Simulation summary

amorphous SiCN:H dielectric whose H atomic fraction is 39% (represented by Si36N22C28H54), reaction Si-C + NH3 → Si-NH2 + H-C of one molecule with one Si-C bond, single typical site: bond length 1.9 Å, Si under attack with 1 N and 3 C neighbors, departing C with 1 H and 3 Si neighbors and angles to the bond of 104°, 110° and 121° by transition-state theory on r2SCAN+rVV10 (remark: not checked against measurements; the glass is a bond-switching model; no tunnelling or back reaction) -> log10 of the attempt frequency in s⁻¹ at 900 °C, including the zero-point energy factor 13.8
amorphous SiC:H with a hydrogen content of 42 at.% (simulation cell Si40C44H60), reaction Si-H + H2O → Si-OH + H2 of one molecule with one Si-H bond, for one reaction site picked to give a low-energy product, where H bonded to 1 Si is displaced from Si bonded to 1 H and 3 C, breaking a 1.49 Å bond by transition-state theory on r2SCAN+rVV10 (remark: not checked against measurements; the glass is a bond-switching model; no tunnelling or back reaction) -> log10 of the attempt frequency in s⁻¹ at 900 °C, including the zero-point energy factor 12.5
Si4O5N2 in non-crystalline form, reaction Si-O + H2O → Si-OH + H-O of one molecule with one Si-O bond, one typical bond, r = 1.62 Å, θ(Si–O–Si) = 128°, nearest neighbors of attacked Si: 4 O, of leaving O: 2 Si by transition-state theory on r2SCAN+rVV10 (remark: not checked against measurements; a learned potential made the glass; the highest of 2 saddles; no tunnelling or back reaction) -> log10 of the attempt frequency in s⁻¹ at 900 °C, including the zero-point energy factor 12.6
porous organosilicate glass (SiCOH) with two methyl groups to three Si (modelled as Si27C18O45H54), reaction Si-CH3 + HCl → Si-Cl + CH4 of one molecule with one Si-CH3 bond, at one 1.84 Å bond picked for a low product, with the attacked Si bonded to 3 O and 1 C, and the leaving C to 3 H and 1 Si at angles of 110°, 111° and 111° to the bond by transition-state theory on r2SCAN+rVV10 (remark: not checked against measurements; the glass is a bond-switching model; no tunnelling or back reaction) -> log10 of the attempt frequency in s⁻¹ at 25 °C, including the zero-point energy factor 12.1, log₁₀ of the elementary-step rate constant in s⁻¹ once the molecule has reached the bond, at 400 °C -3.1, base-10 logarithm of the per-bond reaction rate in s⁻¹ under equilibrium with the gas phase (p = 1 bar, T = 400 °C) -6.8, log10 of the attempt frequency in s⁻¹ at 400 °C, including the zero-point energy factor 12.0, log₁₀ of the elementary-step rate constant in s⁻¹ once the molecule has reached the bond, at 900 °C 3.3, base-10 logarithm of the per-bond reaction rate in s⁻¹ under equilibrium with the gas phase (p = 1 bar, T = 900 °C) -1.4
OSG network (SiCOH) of composition Si30C10O55H30 with a third as many CH3 groups as silicon atoms, reaction Si-O + H2 → Si-H + H-O of one molecule with one Si-O bond, one typical bond, r = 1.61 Å, θ(Si–O–Si) = 132°, nearest neighbors of attacked Si: 4 O, of leaving O: 2 Si by transition-state theory on r2SCAN+rVV10 (remark: not checked against measurements; the glass is a bond-switching model; no tunnelling or back reaction) -> log10 of the attempt frequency in s⁻¹ at 25 °C, including the zero-point energy factor 9.5, log₁₀ of the elementary-step rate constant in s⁻¹ once the molecule has reached the bond, at 400 °C -10.8, base-10 logarithm of the per-bond reaction rate in s⁻¹ under equilibrium with the gas phase (p = 1 bar, T = 400 °C) -13.8, log10 of the attempt frequency in s⁻¹ at 400 °C, including the zero-point energy factor 9.6, log₁₀ of the elementary-step rate constant in s⁻¹ once the molecule has reached the bond, at 900 °C -2.2, base-10 logarithm of the per-bond reaction rate in s⁻¹ under equilibrium with the gas phase (p = 1 bar, T = 900 °C) -5.2
Si32P4O74 model of phosphosilicate glass with one phosphorus atom per eight silicon atoms, reaction P-O + NH3 → P-NH2 + H-O of one molecule with one P-O bond, at one 1.58 Å bond selected for low product energy, attacked P coordinated by 4 O, leaving O by 1 P and 1 Si, P–O–Si angle 147° by transition-state theory on r2SCAN+rVV10 (remark: not checked against measurements; the glass is a bond-switching model; other bonds change too; the highest of 2 saddles; the H passes by way of another atom; includes the molecule's move from another atom, where it may react more easily; a higher saddle may lie on the way; no tunnelling or back reaction) -> log10 of the attempt frequency in s⁻¹ at 25 °C, including the zero-point energy factor 15.8, log₁₀ of the elementary-step rate constant in s⁻¹ once the molecule has reached the bond, at 400 °C 2.4, log10 of the attempt frequency in s⁻¹ at 400 °C, including the zero-point energy factor 14.5, log₁₀ of the elementary-step rate constant in s⁻¹ once the molecule has reached the bond, at 900 °C 7.2, log10 of the attempt frequency in s⁻¹ at 900 °C, including the zero-point energy factor 14.1
amorphous hydrogenated carbon (a-C:H) containing 36 at.% hydrogen (C96H54 model), reaction C=C + H2O → C(OH)-CH of one molecule with one C=C bond, at one 1.35 Å bond picked for a low transition state, with the attacked C bonded to 3 C, and the double bond's other C to 3 C at angles of 109° and 115° to the bond by transition-state theory on r2SCAN+rVV10 (remark: not checked against measurements; the glass is a bond-switching model; no tunnelling or back reaction) -> log10 of the attempt frequency in s⁻¹ at 25 °C, including the zero-point energy factor 14.3, log₁₀ of the elementary-step rate constant in s⁻¹ once the molecule has reached the bond, at 400 °C -0.6, base-10 logarithm of the per-bond reaction rate in s⁻¹ under equilibrium with the gas phase (p = 1 bar, T = 400 °C) -6.7, log10 of the attempt frequency in s⁻¹ at 400 °C, including the zero-point energy factor 13.4, log₁₀ of the elementary-step rate constant in s⁻¹ once the molecule has reached the bond, at 900 °C 5.1, base-10 logarithm of the per-bond reaction rate in s⁻¹ under equilibrium with the gas phase (p = 1 bar, T = 900 °C) -1.3
amorphous silicon oxycarbide with 9% C and no H (modelled as Si42C10O64), reaction Si-C + HF → Si-F + H-C of one molecule with one Si-C bond, at one 1.89 Å bond picked as typical, with the attacked Si bonded to 2 O and 2 C, and the leaving C to 4 Si at angles of 82°, 112° and 120° to the bond by transition-state theory on r2SCAN+rVV10 (remark: not checked against measurements; the glass is a bond-switching model; no tunnelling or back reaction) -> log10 of the attempt frequency in s⁻¹ at 25 °C, including the zero-point energy factor 13.5, log₁₀ of the elementary-step rate constant in s⁻¹ once the molecule has reached the bond, at 400 °C -4.1, base-10 logarithm of the per-bond reaction rate in s⁻¹ under equilibrium with the gas phase (p = 1 bar, T = 400 °C) -8.3, log10 of the attempt frequency in s⁻¹ at 400 °C, including the zero-point energy factor 12.4, log₁₀ of the elementary-step rate constant in s⁻¹ once the molecule has reached the bond, at 900 °C 2.6, base-10 logarithm of the per-bond reaction rate in s⁻¹ under equilibrium with the gas phase (p = 1 bar, T = 900 °C) -2.3
organosilica glass (SiCOH) with equimolar CH3 and Si (model composition Si22C22O33H66), reaction Si-CH3 + H2 → Si-H + CH4 of one molecule with one Si-CH3 bond, 1.86 Å bond selected for a low-energy activated complex, first shell of 2 O and 2 C for the attacked Si, 3 H and 1 Si for the leaving C, Si–C–neighbor angles 110°, 111°, 112° by transition-state theory on r2SCAN+rVV10 (remark: not checked against measurements; the glass is a bond-switching model; other bonds change too; no tunnelling or back reaction) -> log10 of the attempt frequency in s⁻¹ at 900 °C, including the zero-point energy factor 10.2
Si40O40N18C10H14 model of amorphous SiOCN with 11 at.% hydrogen, reaction Si-O + H2 → Si-H + H-O of one molecule with one Si-O bond, at one 1.66 Å bond picked for a low product, with the attacked Si bonded to 2 O, 1 N and 1 C, and the leaving O to 2 Si at an angle of 172° to the bond by transition-state theory on r2SCAN+rVV10 (remark: not checked against measurements; the glass is a bond-switching model; no tunnelling or back reaction) -> log10 of the attempt frequency in s⁻¹ at 900 °C, including the zero-point energy factor 11.8
Al2SiO5 in non-crystalline form, reaction Al-O + H2O → Al-OH + H-O of one molecule with one Al-O bond, for cleavage of one 1.92 Å bond selected for a low transition-state energy, where the attacked Al has 5 O neighbors and the departing O has 3 Al neighbors, with angles of 124° and 127° to the bond at that O by transition-state theory on r2SCAN+rVV10 (remark: not checked against measurements; a learned potential made the glass; rough, as the saddle's unstable mode wasn't resolved; a higher saddle may lie on the way; no tunnelling or back reaction) -> log10 of the attempt frequency in s⁻¹ at 25 °C, including the zero-point energy factor 14.1, log10 of the attempt frequency in s⁻¹ at 400 °C, including the zero-point energy factor 13.3, log10 of the attempt frequency in s⁻¹ at 900 °C, including the zero-point energy factor 13.0
hybrid organosilica glass (SiCOH) with CH2 substituted for one in four bridging oxygens (simulation cell Si32C16O48H32), reaction Si-C + HF → Si-F + H-C of one molecule with one Si-C bond, 1.85 Å bond selected for a low-energy activated complex, first shell of 2 O and 2 C for the attacked Si, 2 H and 2 Si for the leaving C, Si–C–neighbor angles 107°, 108°, 120° by transition-state theory on r2SCAN+rVV10 (remark: not checked against measurements; the glass is a bond-switching model; no tunnelling or back reaction) -> log10 of the attempt frequency in s⁻¹ at 900 °C, including the zero-point energy factor 12.4
amorphous SiO2 (OH/Si = 1/6, modeled as Si36O75H6), reaction Si-O + HF → Si-F + H-O of one molecule with one Si-O bond, one typical bond, r = 1.62 Å, θ(Si–O–Si) = 142°, nearest neighbors of attacked Si: 4 O, of leaving O: 2 Si by transition-state theory on r2SCAN+rVV10 (remark: not checked against measurements; the glass is a bond-switching model; no tunnelling or back reaction) -> log10 of the attempt frequency in s⁻¹ at 25 °C, including the zero-point energy factor 13.3, log₁₀ of the elementary-step rate constant in s⁻¹ once the molecule has reached the bond, at 400 °C 2.4, base-10 logarithm of the per-bond reaction rate in s⁻¹ under equilibrium with the gas phase (p = 1 bar, T = 400 °C) -0.6, log10 of the attempt frequency in s⁻¹ at 400 °C, including the zero-point energy factor 12.9, log₁₀ of the elementary-step rate constant in s⁻¹ once the molecule has reached the bond, at 900 °C 6.7, base-10 logarithm of the per-bond reaction rate in s⁻¹ under equilibrium with the gas phase (p = 1 bar, T = 900 °C) 2.0
regular-density glassy SiO2 (structure created by bond switching), reaction Si-O + HF → Si-F + H-O of one molecule with one Si-O bond, attack on the Si of an SiO4 unit at one 1.62 Å bond chosen for a low saddle point, leaving O shared by 2 Si with a bridging angle of 122° by transition-state theory on r2SCAN+rVV10 (remark: not checked against measurements; the glass is a bond-switching model; the attacked bond doesn't fully break; no tunnelling or back reaction) -> log10 of the attempt frequency in s⁻¹ at 900 °C, including the zero-point energy factor 12.4
La2Si2O7 in non-crystalline form, reaction Si-O + H2O → Si-OH + H-O of one molecule with one Si-O bond, for cleavage of one typical Si–O bond of length 1.6 Å, Si center bound to 4 O, departing O bound to 1 Si and 2 La, angles at O of 124° and 134° to the bond by transition-state theory on r2SCAN+rVV10 (remark: not checked against measurements; a learned potential made the glass; other bonds change too; the highest of 3 saddles; includes the molecule's move from another atom, where it may react more easily; rough, as the saddle's unstable mode wasn't resolved; a higher saddle may lie on the way; no tunnelling or back reaction) -> log10 of the attempt frequency in s⁻¹ at 25 °C, including the zero-point energy factor 11.9, log10 of the attempt frequency in s⁻¹ at 400 °C, including the zero-point energy factor 12.6, log10 of the attempt frequency in s⁻¹ at 900 °C, including the zero-point energy factor 12.8
hydrogenated amorphous silicon (a-Si:H) containing 10% hydrogen (H12Si108 supercell), reaction Si-Si + NH3 → Si-NH2 + H-Si of one molecule with one Si-Si bond, at one representative 2.36 Å bond, attacked Si coordinated to 4 Si, leaving Si coordinated to 4 Si at 88°, 102° and 111° to that bond by transition-state theory on r2SCAN+rVV10 (remark: not checked against measurements; a learned potential made the glass; other bonds change too; includes the molecule's move from another atom, where it may react more easily; a higher saddle may lie on the way; no tunnelling or back reaction) -> log10 of the attempt frequency in s⁻¹ at 25 °C, including the zero-point energy factor 17.1, log₁₀ of the elementary-step rate constant in s⁻¹ once the molecule has reached the bond, at 400 °C -0.1, log10 of the attempt frequency in s⁻¹ at 400 °C, including the zero-point energy factor 15.1, log₁₀ of the elementary-step rate constant in s⁻¹ once the molecule has reached the bond, at 900 °C 5.9, log10 of the attempt frequency in s⁻¹ at 900 °C, including the zero-point energy factor 14.6